With PBE, we obtain for IrO6PdSr2 (space group I4/m, No. 87) a DOS within ~0.2 eV of EF of 0.418 states/eV per atom and a maximum local spin moment of 1.210 Bohr magnetons.